Computed values

r2SCAN gives the complex formed by a Lu substitutional on Hf and a Lu substitutional on Hf (LuHf–LuHf) in monoclinic hafnium dioxide [P21/c] (net spin 1 μB at charge -1 and 0 μB at charge -2, in a metastable form at charge -2) (remark: one charge is never the lowest (negative U); the pair isn't bound at some charges; such values missed their lab check) an effective phonon energy (charge -1, along the -1/-2 configuration coordinate) of 17 meV, a relaxation energy (charge -2, from the geometry of charge -1) of 0.59 eV, a Huang Rhys factor (charge -2, from the geometry of charge -1) of 14, an effective phonon energy (charge -2, along the -1/-2 configuration coordinate) of 29 meV and an emission width at 0 K (electron capture at charge -1) of 0.46 eV.
r2SCAN predicts that Zr on Si's site next to interstitial O in alpha-quartz SiO2 [P3221] (net spin 1 μB at charge +1 and 0 μB at charge 0) (remark: it has rearranged away from the named sites; one vibration describes it poorly; such values missed their lab check) has an effective phonon energy (charge +1, along the +1/0 configuration coordinate) of 24 meV, a Huang Rhys factor (charge 0, from the geometry of charge +1) of 99, an effective phonon energy (charge 0, along the +1/0 configuration coordinate) of 26 meV and an emission width at 0 K (electron capture at charge +1) of 0.51 eV.
DD-r2SCAN gives S on As's site next to a vacancy of As in zinc-blende GaAs [F-43m] (net spin 1 μB at charge +1 and 0 μB at charge 0) (remark: one charge is never the lowest (negative U); one vibration describes it poorly; such values missed their lab check) an effective phonon energy (charge +1, along the +1/0 configuration coordinate) of 9 meV, a Huang Rhys factor (charge 0, from the geometry of charge +1) of 32, an effective phonon energy (charge 0, along the +1/0 configuration coordinate) of 10 meV and an emission width at 0 K (electron capture at charge +1) of 0.06 eV.
HSE06 predicts that a Br substitutional on O (BrO) in bixbyite indium sesquioxide [Ia-3] (net spin 1 μB at charge +2 and 0 μB at charge +1) (remark: such values missed their lab check) has an effective phonon energy (charge +2, along the +2/+1 configuration coordinate) of 18 meV, a relaxation energy (charge +1, from the geometry of charge +2) of 1.29 eV, a Huang Rhys factor (charge +1, from the geometry of charge +2) of 52, an effective phonon energy (charge +1, along the +2/+1 configuration coordinate) of 22 meV and an emission width at 0 K (electron capture at charge +2) of 0.46 eV.
r2SCAN predicts that Sr on Zr's site in monoclinic ZrO2 [P21/c] (net spin 2 μB at charge +2 and 1 μB at charge +1, in a metastable form at charge +1) (remark: the same atoms are lower as another defect; one charge would lose its carrier to a band; such values missed their lab check) has an effective phonon energy (charge +2, along the +2/+1 configuration coordinate) of 20 meV, a relaxation energy (charge +1, from the geometry of charge +2) of 0.55 eV, a Huang Rhys factor (charge +1, from the geometry of charge +2) of 10, an effective phonon energy (charge +1, along the +2/+1 configuration coordinate) of 41 meV and an emission width at 0 K (electron capture at charge +2) of 0.50 eV.
HISS predicts that a Mg substitutional on Al (MgAl) in theta-aluminium oxide (on the Al site with 6 O neighbours at a mean 1.93 Å, net spin 2 μB at charge +1 and 1 μB at charge 0) (remark: such values missed their lab check) has an effective phonon energy (charge +1, along the +1/0 configuration coordinate) of 55 meV, a relaxation energy (charge 0, from the geometry of charge +1) of 1.64 eV, a Huang Rhys factor (charge 0, from the geometry of charge +1) of 24, an effective phonon energy (charge 0, along the +1/0 configuration coordinate) of 63 meV and an emission width at 0 K (electron capture at charge +1) of 0.79 eV.
r2SCAN gives the complex formed by a Ga-site vacancy and a W substitutional on In (VGa–WIn) in InGaZnO4 (indium gallium zinc oxide) [P2/m] (with its cations ordered, on the In site with 6 O neighbours at a mean 2.19 Å, net spin 2 μB at charge +2 and 1 μB at charge +1) (remark: one charge would lose its carrier to a band; such values missed their lab check) an effective phonon energy (charge +2, along the +2/+1 configuration coordinate) of 20 meV, a relaxation energy (charge +1, from the geometry of charge +2) of 0.46 eV, a Huang Rhys factor (charge +1, from the geometry of charge +2) of 14, an effective phonon energy (charge +1, along the +2/+1 configuration coordinate) of 20 meV and an emission width at 0 K (electron capture at charge +2) of 0.35 eV.
DD-r2SCAN gives a vanadium substitutional on Sn in cassiterite (stannic oxide) (net spin 1 μB at charge +2 and 0 μB at charge +1) (remark: such values missed their lab check) an effective phonon energy (charge +2, along the +2/+1 configuration coordinate) of 27 meV, a relaxation energy (charge +1, from the geometry of charge +2) of 1.35 eV, a Huang Rhys factor (charge +1, from the geometry of charge +2) of 44, an effective phonon energy (charge +1, along the +2/+1 configuration coordinate) of 27 meV and an emission width at 0 K (electron capture at charge +2) of 0.50 eV.
r2SCAN gives a Sc substitutional on Ti (ScTi) in anatase titania [I41/amd] (net spin 0 μB at charge +1 and 1 μB at charge 0) (remark: the same atoms are lower as another defect; the spin is unsure; may be a broken-symmetry spin state; such values missed their lab check) an effective phonon energy (charge +1, along the +1/0 configuration coordinate) of 33 meV, a relaxation energy (charge 0, from the geometry of charge +1) of 0.99 eV, a Huang Rhys factor (charge 0, from the geometry of charge +1) of 20 and an effective phonon energy (charge 0, along the +1/0 configuration coordinate) of 43 meV.
HSE06 gives the complex formed by a Cd substitutional on Ga and a Ca substitutional on Ga (CdGa–CaGa) in GaN (gallium(III) nitride) (net spin 1 μB at charge +1 and 0 μB at charge 0) (remark: the spin is unsure; may be a broken-symmetry spin state; such values missed their lab check) an effective phonon energy (charge +1, along the +1/0 configuration coordinate) of 29 meV, a relaxation energy (charge 0, from the geometry of charge +1) of 0.35 eV, a Huang Rhys factor (charge 0, from the geometry of charge +1) of 7.5, an effective phonon energy (charge 0, along the +1/0 configuration coordinate) of 34 meV and an emission width at 0 K (electron capture at charge +1) of 0.34 eV.
DD-r2SCAN gives N on O's site in rutile GeO2 [P42/mnm] (net spin 1 μB at charge +2 and 0 μB at charge +1, in a metastable form at charge +2) (remark: one charge is never the lowest (negative U); such values missed their lab check) an effective phonon energy (charge +2, along the +2/+1 configuration coordinate) of 36 meV, a relaxation energy (charge +1, from the geometry of charge +2) of 2.26 eV, a Huang Rhys factor (charge +1, from the geometry of charge +2) of 41, an effective phonon energy (charge +1, along the +2/+1 configuration coordinate) of 52 meV and an emission width at 0 K (electron capture at charge +2) of 0.65 eV.
HSE06 predicts that a Br substitutional on O (BrO) in β-gallia (on the O site with 3 Ga neighbours at a mean 1.91 Å, net spin 1 μB at charge +2 and 0 μB at charge +1) (remark: one charge is never the lowest (negative U); such values missed their lab check) has an effective phonon energy (charge +2, along the +2/+1 configuration coordinate) of 25 meV, a relaxation energy (charge +1, from the geometry of charge +2) of 1.39 eV, a Huang Rhys factor (charge +1, from the geometry of charge +2) of 38, an effective phonon energy (charge +1, along the +2/+1 configuration coordinate) of 32 meV and an emission width at 0 K (electron capture at charge +2) of 0.58 eV.
r2SCAN gives the complex formed by a H interstitial defect and a Sn substitutional on Zn (H_i–Sn_Zn) in ZnO (zinc(II) oxide) (net spin 1 μB at charge +2 and 0 μB at charge +1) (remark: one charge is never the lowest (negative U); the pair isn't bound at some charges; such values missed their lab check) an effective phonon energy (charge +2, along the +2/+1 configuration coordinate) of 24 meV, a relaxation energy (charge +1, from the geometry of charge +2) of 0.72 eV, a Huang Rhys factor (charge +1, from the geometry of charge +2) of 22, an effective phonon energy (charge +1, along the +2/+1 configuration coordinate) of 27 meV and an emission width at 0 K (electron capture at charge +2) of 0.38 eV.
DD-r2SCAN gives a La-site vacancy (VLa) in rhombohedral perovskite lanthanum aluminum oxide (net spin 2 μB at charge -1 and 1 μB at charge -2) (remark: such values missed their lab check) an effective phonon energy (charge -1, along the -1/-2 configuration coordinate) of 24 meV, a relaxation energy (charge -2, from the geometry of charge -1) of 1.41 eV, a Huang Rhys factor (charge -2, from the geometry of charge -1) of 45, an effective phonon energy (charge -2, along the -1/-2 configuration coordinate) of 27 meV and an emission width at 0 K (electron capture at charge -1) of 0.54 eV.
r2SCAN predicts that an Y substitutional on Zr (YZr) in HfZrO4 (hafnium zirconate) [Pc] (net spin 2 μB at charge +1 and 1 μB at charge 0) (remark: the same atoms are lower as another defect; one charge would lose its carrier to a band; such values missed their lab check) has an effective phonon energy (charge +1, along the +1/0 configuration coordinate) of 23 meV, a relaxation energy (charge 0, from the geometry of charge +1) of 0.80 eV, a Huang Rhys factor (charge 0, from the geometry of charge +1) of 19, an effective phonon energy (charge 0, along the +1/0 configuration coordinate) of 32 meV and an emission width at 0 K (electron capture at charge +1) of 0.43 eV.